| Formula | Symmetry | Theory | Result |
|---|---|---|---|
| Sm3MnGaS7 | P63 | r²SCAN | mean spins with what they induce (Mn) 4.92 μB |
| Cr₂Rb₃Br₉ | P6₃/mmc | r2SCAN+U+rVV10 | volume 30.4 Å³ per atom |